Relaxed structures from a DFT study of B at the coincidence interface of Ir(111) with TiN(001)

They can include metastable forms and reference structures, such as a clean host or a free molecule. Learned potentials proposed many of the starting structures, and made any amorphous part.

A periodic cell (BIr96N44Ti44), relaxed in r2SCAN with the first 38 atoms held:
185
Lattice="-2.7187 9.4178 0 -10.8748 0 0 0.2571 1.3973 22.3014" pbc="T T T"
N -5.937 3.401 18.472
N -7.629 5.966 18.516
N -6.96 10.257 18.512
N -11.836 6.86 18.606
N -2.69 9.404 18.612
N -8.371 1.734 18.723
N -9.361 8.602 18.7
Ti -6.284 1.342 18.767
Ti -10.405 1.964 18.813
N -1.811 2.458 18.809
Ti -3.92 2.897 18.772
Ti -7.946 3.894 18.773
N -10.057 4.355 18.791
Ti -1.383 4.905 18.84
N -3.48 5.051 18.765
Ti -5.589 5.459 18.767
Ti -9.641 6.406 18.839
Ti -3.129 7.415 18.84
N -5.197 7.61 18.753
Ti -7.311 8.134 18.844
Ti -11.398 8.884 18.81
Ti -4.929 9.83 18.854
Ir -3.888 4.589 20.838
Ir -7.953 2.192 20.867
Ir -2.466 2.212 20.887
Ir -9.377 4.56 20.905
Ir -5.247 6.966 20.889
Ir -9.305 9.245 20.907
Ir -5.199 2.216 21.119
Ir -6.604 4.586 21.119
Ir -7.972 6.931 21.127
Ir -6.56 9.273 21.144
Ir -10.712 6.916 21.18
Ir -2.5 6.92 21.243
Ir -12.048 9.262 21.243
Ir -3.856 9.263 21.194
Ir -10.679 2.202 21.27
Ir -1.155 4.558 21.277
Ir -9.6 9.422 0.937
Ir -8.249 2.362 0.951
Ir -5.491 2.394 0.974
Ir -2.798 2.371 1.042
Ir -9.601 4.721 1.036
Ir -6.849 4.736 0.989
Ir -4.162 4.74 1.011
Ir -8.232 7.079 1.013
Ir -5.501 7.106 1.039
Ir -6.851 9.474 1.001
Ir -10.92 2.384 1.117
Ir -1.412 4.718 1.137
Ir -10.935 7.1 1.081
Ir -2.773 7.07 1.131
Ir -4.145 9.435 1.089
Ir -12.288 9.457 1.097
Ir -6.857 1.596 3.205
Ir -4.161 1.599 3.23
Ir -8.204 3.948 3.216
Ir -5.511 3.947 3.211
Ir -6.864 6.306 3.212
Ir -8.222 8.666 3.201
Ir -5.519 8.661 3.246
Ir -9.545 1.608 3.285
Ir -1.419 1.594 3.257
Ir -2.797 3.941 3.259
Ir -10.903 3.956 3.302
Ir -12.268 6.303 3.289
Ir -9.56 6.313 3.26
Ir -4.159 6.294 3.254
Ir -10.913 8.671 3.265
Ir -2.761 8.658 3.271
Ir -2.782 0.816 5.426
Ir -4.153 3.17 5.447
Ir -5.519 5.522 5.447
Ir -2.766 5.523 5.438
Ir -4.135 7.876 5.419
Ir -10.91 0.819 5.453
Ir -8.192 0.821 5.51
Ir -5.517 0.826 5.466
Ir -9.54 3.177 5.506
Ir -6.862 3.169 5.484
Ir -1.405 3.174 5.451
Ir -10.899 5.539 5.514
Ir -8.209 5.521 5.489
Ir -12.266 7.89 5.485
Ir -9.561 7.886 5.495
Ir -6.877 7.887 5.453
Ir -10.921 2.399 7.642
Ir -2.754 2.389 7.622
Ir -1.404 4.746 7.626
Ir -4.122 4.758 7.617
Ir -5.497 7.114 7.609
Ir -2.772 7.089 7.625
Ir -4.125 9.437 7.6
Ir -6.855 9.48 7.623
Ir -5.491 2.4 7.688
Ir -6.849 4.732 7.701
Ir -8.211 7.088 7.716
Ir -12.279 9.462 7.681
Ir -8.17 2.39 7.8
Ir -9.532 4.76 7.773
Ir -10.905 7.117 7.753
Ir -9.562 9.449 7.762
Ir -4.081 1.587 9.843
Ir -1.377 1.573 9.812
Ir -2.781 3.938 9.843
Ir -4.154 6.322 9.827
Ir -12.313 6.355 9.845
Ir -5.507 8.658 9.819
Ir -2.809 8.663 9.838
Ir -9.589 1.572 9.888
Ir -10.885 3.914 9.858
Ir -5.428 3.972 9.866
Ir -6.809 6.321 9.863
Ir -8.18 8.67 9.894
Ir -10.976 8.677 10.142
Ir -6.776 1.575 10.184
Ir -8.18 3.927 10.223
Ir -9.531 6.333 10.261
B -1.371 4.758 11.168
Ti -1.807 2.503 12.145
Ti -5.173 7.599 12.138
Ti -3.616 5.112 12.159
N -6.338 1.265 12.323
Ti -8.461 1.651 12.279
Ti -5.92 3.329 12.283
Ti -7.62 5.983 12.295
Ti -9.351 8.514 12.254
N -11.496 8.953 12.344
Ti -2.809 9.541 12.274
Ti -6.87 10.105 12.252
N -8.057 3.825 12.37
Ti -10.106 4.149 12.358
N -9.755 6.386 12.373
Ti -11.994 6.993 12.352
N -7.255 8.044 12.528
N -4.832 9.832 12.547
N -10.575 2.165 12.571
N -3.853 2.977 12.568
N -1.396 4.698 12.588
N -5.557 5.531 12.566
N -3.114 7.228 12.576
N -5.944 3.388 14.437
Ti -9.772 6.4 14.437
N -9.397 8.54 14.439
N -6.928 10.238 14.443
Ti -6.318 1.252 14.453
N -8.416 1.688 14.46
Ti -3.792 2.938 14.477
Ti -8.058 3.83 14.485
N -10.143 4.267 14.519
Ti -5.544 5.508 14.509
N -7.664 5.953 14.454
N -11.875 6.843 14.473
Ti -3.12 7.303 14.521
N -5.188 7.68 14.547
Ti -7.278 8.104 14.484
Ti -11.494 8.966 14.512
N -2.73 9.404 14.48
Ti -4.827 9.823 14.518
Ti -10.538 2.112 14.557
N -1.748 2.54 14.588
Ti -1.373 4.717 14.567
N -3.472 5.106 14.574
Ti -5.936 3.378 16.542
N -6.315 1.263 16.576
Ti -8.395 1.683 16.583
N -3.825 2.972 16.638
N -8.041 3.829 16.59
N -5.548 5.546 16.637
Ti -7.678 6.022 16.578
N -9.751 6.419 16.603
Ti -11.836 6.868 16.602
N -7.288 8.107 16.638
Ti -9.378 8.569 16.574
N -11.475 8.982 16.626
Ti -2.731 9.407 16.622
Ti -6.926 10.203 16.582
N -10.515 2.138 16.703
Ti -1.732 2.546 16.742
Ti -10.136 4.254 16.666
N -1.356 4.681 16.706
Ti -3.454 5.12 16.682
N -3.1 7.249 16.68
Ti -5.196 7.663 16.664
N -4.828 9.807 16.679

A periodic cell (BIr96N44Ti44), relaxed in r2SCAN with the first 38 atoms held:
185
Lattice="-2.7187 9.4178 0 -10.8748 0 0 0.2571 1.3973 22.3014" pbc="T T T"
N -5.937 3.401 18.472
N -7.629 5.966 18.516
N -6.96 10.257 18.512
N -11.836 6.86 18.606
N -2.69 9.404 18.612
N -8.371 1.734 18.723
N -9.361 8.602 18.7
Ti -6.284 1.342 18.767
Ti -10.405 1.964 18.813
N -1.811 2.458 18.809
Ti -3.92 2.897 18.772
Ti -7.946 3.894 18.773
N -10.057 4.355 18.791
Ti -1.383 4.905 18.84
N -3.48 5.051 18.765
Ti -5.589 5.459 18.767
Ti -9.641 6.406 18.839
Ti -3.129 7.415 18.84
N -5.197 7.61 18.753
Ti -7.311 8.134 18.844
Ti -11.398 8.884 18.81
Ti -4.929 9.83 18.854
Ir -3.888 4.589 20.838
Ir -7.953 2.192 20.867
Ir -2.466 2.212 20.887
Ir -9.377 4.56 20.905
Ir -5.247 6.966 20.889
Ir -9.305 9.245 20.907
Ir -5.199 2.216 21.119
Ir -6.604 4.586 21.119
Ir -7.972 6.931 21.127
Ir -6.56 9.273 21.144
Ir -10.712 6.916 21.18
Ir -2.5 6.92 21.243
Ir -12.048 9.262 21.243
Ir -3.856 9.263 21.194
Ir -10.679 2.202 21.27
Ir -1.155 4.558 21.277
Ir -8.284 2.344 0.941
Ir -9.635 9.404 0.923
Ir -5.527 2.374 0.98
Ir -2.829 2.351 1.03
Ir -9.632 4.7 1.031
Ir -6.885 4.716 0.994
Ir -4.192 4.721 1.005
Ir -8.266 7.063 1.007
Ir -5.53 7.087 1.039
Ir -6.887 9.453 1.005
Ir -10.957 2.366 1.127
Ir -1.442 4.702 1.139
Ir -10.972 7.084 1.089
Ir -2.802 7.053 1.13
Ir -12.325 9.438 1.112
Ir -4.175 9.421 1.086
Ir -6.909 1.569 3.191
Ir -4.206 1.572 3.227
Ir -8.256 3.921 3.21
Ir -5.557 3.922 3.21
Ir -6.911 6.28 3.208
Ir -8.272 8.639 3.194
Ir -5.564 8.632 3.245
Ir -9.597 1.581 3.292
Ir -1.468 1.567 3.262
Ir -10.952 3.929 3.308
Ir -2.843 3.915 3.254
Ir -12.317 6.276 3.294
Ir -9.61 6.283 3.252
Ir -4.207 6.268 3.254
Ir -10.967 8.642 3.276
Ir -2.815 8.633 3.277
Ir -5.581 0.782 5.429
Ir -2.838 0.781 5.425
Ir -4.206 3.136 5.441
Ir -5.573 5.488 5.442
Ir -2.823 5.485 5.442
Ir -6.937 7.847 5.446
Ir -4.19 7.839 5.431
Ir -8.258 0.789 5.514
Ir -0.098 0.789 5.474
Ir -9.608 3.143 5.527
Ir -6.928 3.133 5.46
Ir -1.464 3.141 5.459
Ir -10.969 5.501 5.529
Ir -8.281 5.482 5.476
Ir -12.326 7.858 5.489
Ir -9.636 7.851 5.476
Ir -5.565 2.345 7.624
Ir -2.842 2.342 7.62
Ir -4.204 4.703 7.617
Ir -5.575 7.068 7.613
Ir -2.831 7.057 7.618
Ir -6.938 9.434 7.603
Ir -4.206 9.398 7.613
Ir -10.993 2.354 7.66
Ir -6.929 4.694 7.651
Ir -1.483 4.704 7.657
Ir -8.292 7.06 7.657
Ir -12.35 9.412 7.707
Ir -9.636 9.407 7.744
Ir -8.245 2.354 7.822
Ir -9.604 4.715 7.819
Ir -10.982 7.072 7.804
Ir -4.215 1.543 9.805
Ir -1.497 1.55 9.848
Ir -5.568 3.869 9.832
Ir -6.963 6.263 9.849
Ir -4.199 6.28 9.841
Ir -5.615 8.64 9.816
Ir -9.699 1.509 9.897
Ir -11.069 3.873 9.874
Ir -2.823 3.896 9.858
Ir -1.581 6.237 9.87
Ir -8.278 8.598 9.877
Ir -2.935 8.613 9.854
Ir -6.892 1.514 10.138
Ir -9.701 6.245 10.219
Ir -11.096 8.607 10.182
Ir -8.349 3.843 10.257
B -5.579 5.459 11.175
Ti -5.053 7.736 12.145
Ti -1.702 2.645 12.159
Ti -3.272 5.148 12.169
Ti -6.794 10.105 12.243
N -6.296 1.278 12.335
Ti -8.475 1.749 12.264
Ti -5.778 3.22 12.335
Ti -10.191 4.253 12.291
Ti -7.719 6.087 12.35
Ti -11.858 6.884 12.297
Ti -9.369 8.618 12.265
N -11.461 8.976 12.34
Ti -2.731 9.532 12.262
N -8.045 3.862 12.372
N -9.738 6.419 12.376
N -7.223 8.08 12.527
N -10.534 2.201 12.571
N -3.785 2.993 12.558
N -1.34 4.712 12.608
N -5.504 5.538 12.577
N -3.043 7.253 12.585
N -4.769 9.814 12.553
N -5.907 3.394 14.431
Ti -8.046 3.864 14.429
N -7.648 5.983 14.45
N -9.377 8.559 14.445
N -6.886 10.253 14.445
Ti -6.308 1.264 14.479
N -8.395 1.711 14.455
Ti -3.739 2.942 14.495
N -10.119 4.294 14.534
Ti -5.501 5.529 14.518
Ti -9.759 6.432 14.502
N -11.84 6.854 14.481
Ti -3.062 7.313 14.513
Ti -7.256 8.125 14.487
Ti -11.481 8.976 14.494
N -2.689 9.42 14.48
Ti -4.78 9.84 14.518
Ti -10.508 2.125 14.553
N -1.713 2.551 14.587
Ti -1.338 4.74 14.572
N -3.424 5.119 14.578
N -5.153 7.691 14.55
Ti -5.921 3.381 16.53
N -6.301 1.276 16.588
Ti -8.385 1.707 16.587
N -3.811 2.98 16.634
N -8.03 3.838 16.578
N -5.531 5.551 16.622
Ti -7.657 6.027 16.568
N -9.738 6.428 16.621
Ti -11.816 6.874 16.616
N -7.271 8.115 16.638
Ti -9.366 8.599 16.572
N -11.461 8.994 16.619
Ti -2.712 9.407 16.628
Ti -6.909 10.205 16.579
N -10.498 2.148 16.705
Ti -1.713 2.558 16.748
Ti -10.124 4.255 16.689
N -1.336 4.685 16.727
Ti -3.434 5.135 16.685
N -3.086 7.258 16.685
Ti -5.177 7.679 16.659
N -4.812 9.813 16.678

A periodic cell (BIr96N44Ti44), relaxed in r2SCAN with the first 38 atoms held:
185
Lattice="-2.7187 9.4178 0 -10.8748 0 0 0.2571 1.3973 22.3014" pbc="T T T"
N -5.937 3.401 18.472
N -7.629 5.966 18.516
N -6.96 10.257 18.512
N -11.836 6.86 18.606
N -2.69 9.404 18.612
N -8.371 1.734 18.723
N -9.361 8.602 18.7
Ti -6.284 1.342 18.767
Ti -10.405 1.964 18.813
N -1.811 2.458 18.809
Ti -3.92 2.897 18.772
Ti -7.946 3.894 18.773
N -10.057 4.355 18.791
Ti -1.383 4.905 18.84
N -3.48 5.051 18.765
Ti -5.589 5.459 18.767
Ti -9.641 6.406 18.839
Ti -3.129 7.415 18.84
N -5.197 7.61 18.753
Ti -7.311 8.134 18.844
Ti -11.398 8.884 18.81
Ti -4.929 9.83 18.854
Ir -3.888 4.589 20.838
Ir -7.953 2.192 20.867
Ir -2.466 2.212 20.887
Ir -9.377 4.56 20.905
Ir -5.247 6.966 20.889
Ir -9.305 9.245 20.907
Ir -5.199 2.216 21.119
Ir -6.604 4.586 21.119
Ir -7.972 6.931 21.127
Ir -6.56 9.273 21.144
Ir -10.712 6.916 21.18
Ir -2.5 6.92 21.243
Ir -12.048 9.262 21.243
Ir -3.856 9.263 21.194
Ir -10.679 2.202 21.27
Ir -1.155 4.558 21.277
Ir -8.279 2.367 0.945
Ir -9.631 9.429 0.932
Ir -5.522 2.394 0.979
Ir -2.826 2.376 1.036
Ir -9.627 4.726 1.033
Ir -6.879 4.737 0.991
Ir -4.191 4.744 1.002
Ir -8.263 7.086 1.004
Ir -5.526 7.11 1.038
Ir -6.881 9.476 1.006
Ir -10.95 2.387 1.123
Ir -1.437 4.724 1.137
Ir -10.966 7.106 1.088
Ir -2.798 7.074 1.13
Ir -4.172 9.443 1.088
Ir -12.319 9.459 1.106
Ir -6.904 1.603 3.199
Ir -4.204 1.605 3.228
Ir -8.25 3.956 3.214
Ir -5.554 3.957 3.204
Ir -6.908 6.314 3.203
Ir -8.267 8.672 3.197
Ir -5.561 8.668 3.248
Ir -9.592 1.612 3.289
Ir -1.463 1.601 3.26
Ir -10.947 3.966 3.301
Ir -2.839 3.952 3.254
Ir -12.312 6.314 3.295
Ir -9.604 6.321 3.259
Ir -4.202 6.304 3.251
Ir -10.96 8.677 3.274
Ir -2.807 8.666 3.278
Ir -2.839 0.83 5.422
Ir -4.21 3.187 5.428
Ir -5.574 5.529 5.43
Ir -2.818 5.54 5.44
Ir -6.935 7.895 5.447
Ir -4.185 7.886 5.427
Ir -8.255 0.831 5.515
Ir -5.583 0.834 5.451
Ir -0.091 0.836 5.47
Ir -9.589 3.197 5.493
Ir -6.923 3.177 5.473
Ir -1.457 3.194 5.451
Ir -10.959 5.549 5.522
Ir -8.27 5.534 5.482
Ir -12.324 7.902 5.506
Ir -9.625 7.894 5.501
Ir -10.958 2.421 7.627
Ir -2.843 2.408 7.59
Ir -4.196 4.77 7.603
Ir -1.474 4.773 7.642
Ir -5.559 7.113 7.593
Ir -6.928 9.495 7.612
Ir -4.205 9.465 7.595
Ir -5.558 2.422 7.653
Ir -6.92 4.755 7.676
Ir -8.275 7.103 7.697
Ir -2.845 7.129 7.651
Ir -12.353 9.478 7.724
Ir -9.633 9.464 7.741
Ir -8.237 2.405 7.829
Ir -9.597 4.773 7.801
Ir -10.977 7.128 7.802
Ir -4.212 1.616 9.806
Ir -1.507 1.714 9.761
Ir -5.527 3.98 9.845
Ir -2.837 3.987 9.826
Ir -4.231 6.318 9.819
Ir -5.676 8.637 9.806
Ir -9.668 1.608 9.912
Ir -11.047 3.953 9.863
Ir -6.902 6.317 9.861
Ir -1.576 6.313 9.87
Ir -8.297 8.68 9.888
Ir -2.933 8.702 9.906
Ir -6.882 1.586 10.155
Ir -8.287 3.938 10.238
Ir -9.684 6.314 10.248
Ir -11.097 8.668 10.168
B -4.518 9.665 11.142
Ti -3.412 5.124 12.106
Ti -1.709 2.716 12.166
Ti -5.148 7.459 12.166
Ti -6.939 10.078 12.209
N -6.291 1.264 12.327
Ti -8.414 1.73 12.3
Ti -5.822 3.337 12.276
Ti -10.156 4.224 12.284
Ti -7.636 5.95 12.28
Ti -11.875 6.791 12.308
Ti -9.374 8.509 12.273
N -11.448 8.933 12.348
N -8.03 3.835 12.373
N -9.737 6.375 12.384
N -10.506 2.146 12.542
N -3.788 2.998 12.547
N -7.229 8.018 12.54
Ti -2.565 9.399 12.46
N -4.754 9.799 12.537
N -1.356 4.691 12.6
N -5.5 5.505 12.563
N -3.058 7.189 12.603
N -5.909 3.385 14.431
N -9.366 8.527 14.446
N -6.896 10.232 14.429
Ti -6.288 1.261 14.454
N -8.381 1.689 14.462
Ti -10.509 2.115 14.542
Ti -3.75 2.926 14.467
Ti -8.043 3.843 14.474
N -10.117 4.265 14.525
Ti -5.513 5.484 14.5
N -7.639 5.942 14.455
Ti -9.743 6.381 14.489
N -11.835 6.814 14.492
Ti -3.073 7.259 14.525
N -5.154 7.655 14.544
Ti -7.257 8.091 14.468
Ti -11.445 8.932 14.522
N -2.681 9.381 14.51
Ti -4.789 9.818 14.506
N -1.712 2.533 14.565
Ti -1.338 4.707 14.567
N -3.432 5.092 14.6
Ti -5.913 3.364 16.539
N -6.297 1.263 16.58
Ti -8.378 1.688 16.582
N -3.809 2.964 16.634
N -8.028 3.826 16.586
N -5.532 5.541 16.637
Ti -7.653 6.019 16.581
N -9.734 6.414 16.615
Ti -11.815 6.855 16.62
N -7.268 8.103 16.635
Ti -9.367 8.58 16.573
N -11.454 8.978 16.635
Ti -2.704 9.4 16.606
Ti -6.904 10.196 16.578
N -10.498 2.139 16.699
Ti -1.719 2.55 16.742
Ti -10.124 4.236 16.688
N -1.338 4.671 16.727
Ti -3.44 5.117 16.692
N -3.086 7.241 16.691
Ti -5.179 7.654 16.66
N -4.815 9.803 16.659

A periodic cell (BIr96N44Ti44), relaxed in r2SCAN with the first 38 atoms held:
185
Lattice="-2.7187 9.4178 0 -10.8748 0 0 0.2571 1.3973 22.3014" pbc="T T T"
N -5.937 3.401 18.472
N -7.629 5.966 18.516
N -6.96 10.257 18.512
N -11.836 6.86 18.606
N -2.69 9.404 18.612
N -8.371 1.734 18.723
N -9.361 8.602 18.7
Ti -6.284 1.342 18.767
Ti -10.405 1.964 18.813
N -1.811 2.458 18.809
Ti -3.92 2.897 18.772
Ti -7.946 3.894 18.773
N -10.057 4.355 18.791
Ti -1.383 4.905 18.84
N -3.48 5.051 18.765
Ti -5.589 5.459 18.767
Ti -9.641 6.406 18.839
Ti -3.129 7.415 18.84
N -5.197 7.61 18.753
Ti -7.311 8.134 18.844
Ti -11.398 8.884 18.81
Ti -4.929 9.83 18.854
Ir -3.888 4.589 20.838
Ir -7.953 2.192 20.867
Ir -2.466 2.212 20.887
Ir -9.377 4.56 20.905
Ir -5.247 6.966 20.889
Ir -9.305 9.245 20.907
Ir -5.199 2.216 21.119
Ir -6.604 4.586 21.119
Ir -7.972 6.931 21.127
Ir -6.56 9.273 21.144
Ir -10.712 6.916 21.18
Ir -2.5 6.92 21.243
Ir -12.048 9.262 21.243
Ir -3.856 9.263 21.194
Ir -10.679 2.202 21.27
Ir -1.155 4.558 21.277
Ir -8.296 2.349 0.935
Ir -9.645 9.411 0.925
Ir -5.537 2.378 0.982
Ir -2.84 2.358 1.025
Ir -9.642 4.705 1.029
Ir -6.894 4.721 0.994
Ir -4.204 4.727 1.001
Ir -8.277 7.068 1.005
Ir -5.539 7.092 1.039
Ir -6.898 9.458 1.01
Ir -10.97 2.371 1.128
Ir -1.453 4.708 1.138
Ir -10.981 7.087 1.088
Ir -2.813 7.059 1.129
Ir -12.338 9.445 1.108
Ir -4.187 9.428 1.085
Ir -6.926 1.58 3.19
Ir -4.222 1.581 3.227
Ir -8.272 3.931 3.205
Ir -5.572 3.932 3.209
Ir -6.927 6.29 3.207
Ir -8.287 8.649 3.193
Ir -5.582 8.642 3.246
Ir -9.618 1.591 3.29
Ir -1.487 1.577 3.259
Ir -10.971 3.942 3.305
Ir -2.86 3.926 3.254
Ir -12.333 6.287 3.295
Ir -9.627 6.293 3.251
Ir -4.221 6.279 3.253
Ir -10.982 8.649 3.265
Ir -2.831 8.64 3.276
Ir -5.601 0.806 5.448
Ir -2.859 0.795 5.424
Ir -6.95 3.146 5.446
Ir -4.228 3.149 5.436
Ir -5.593 5.503 5.444
Ir -2.842 5.501 5.442
Ir -6.956 7.863 5.442
Ir -4.21 7.852 5.431
Ir -8.296 0.809 5.473
Ir -0.121 0.805 5.464
Ir -9.631 3.158 5.523
Ir -1.486 3.154 5.461
Ir -10.989 5.514 5.528
Ir -8.3 5.495 5.466
Ir -12.354 7.869 5.501
Ir -9.655 7.859 5.484
Ir -2.866 2.356 7.616
Ir -4.228 4.723 7.612
Ir -8.313 7.062 7.649
Ir -5.6 7.081 7.614
Ir -2.87 7.071 7.637
Ir -4.231 9.42 7.606
Ir -6.965 9.451 7.612
Ir -11.019 2.369 7.662
Ir -5.599 2.385 7.65
Ir -6.951 4.714 7.651
Ir -1.506 4.723 7.654
Ir -12.377 9.431 7.711
Ir -9.687 9.455 7.651
Ir -8.278 2.372 7.811
Ir -9.632 4.737 7.813
Ir -11.004 7.094 7.818
Ir -4.247 1.589 9.818
Ir -1.531 1.57 9.842
Ir -5.581 3.942 9.834
Ir -2.87 3.921 9.842
Ir -4.245 6.273 9.833
Ir -8.407 8.635 9.802
Ir -5.622 8.639 9.839
Ir -9.729 1.531 9.911
Ir -11.094 3.88 9.869
Ir -6.972 6.264 9.866
Ir -1.616 6.258 9.865
Ir -2.977 8.629 9.861
Ir -6.928 1.539 10.105
Ir -8.337 3.884 10.201
Ir -11.132 8.616 10.193
Ir -9.785 6.235 10.267
B -7.097 7.947 11.169
Ti -3.381 5.104 12.121
Ti -1.671 2.675 12.162
Ti -4.943 7.556 12.207
Ti -3.993 0.854 12.273
N -6.291 1.273 12.329
Ti -8.448 1.767 12.275
Ti -5.807 3.296 12.283
Ti -10.173 4.253 12.281
Ti -11.873 6.829 12.302
Ti -9.398 8.659 12.268
N -11.44 8.962 12.346
Ti -2.721 9.558 12.266
N -8.015 3.837 12.365
Ti -7.575 5.82 12.352
N -9.692 6.392 12.383
N -10.519 2.199 12.567
N -3.759 2.964 12.558
N -1.337 4.717 12.604
N -5.463 5.535 12.571
N -3.02 7.215 12.586
N -7.185 8.066 12.566
N -4.739 9.854 12.562
N -5.89 3.391 14.433
Ti -9.732 6.429 14.444
N -9.361 8.553 14.436
N -6.876 10.26 14.448
Ti -6.279 1.268 14.463
N -8.382 1.704 14.456
Ti -3.731 2.954 14.511
Ti -8.042 3.838 14.502
N -10.106 4.284 14.532
Ti -5.475 5.484 14.492
N -7.616 5.947 14.455
N -11.824 6.841 14.483
Ti -3.041 7.304 14.539
N -5.124 7.673 14.542
Ti -7.228 8.085 14.502
Ti -11.473 8.969 14.493
N -2.675 9.414 14.476
Ti -4.761 9.845 14.514
Ti -10.501 2.118 14.558
N -1.697 2.557 14.595
Ti -1.323 4.726 14.563
N -3.412 5.1 14.594
Ti -5.913 3.369 16.538
N -6.292 1.268 16.583
Ti -8.378 1.702 16.584
N -3.803 2.974 16.643
N -8.024 3.832 16.596
N -5.522 5.549 16.636
Ti -7.65 6.017 16.57
N -9.728 6.424 16.607
Ti -11.801 6.865 16.617
N -7.264 8.112 16.629
Ti -9.355 8.594 16.566
N -11.451 8.988 16.618
Ti -2.708 9.403 16.626
Ti -6.893 10.199 16.576
N -10.491 2.147 16.706
Ti -10.118 4.256 16.691
N -1.33 4.683 16.727
Ti -3.431 5.132 16.697
N -3.075 7.253 16.688
Ti -5.164 7.662 16.654
N -4.805 9.808 16.676
Ti -1.705 2.561 16.75
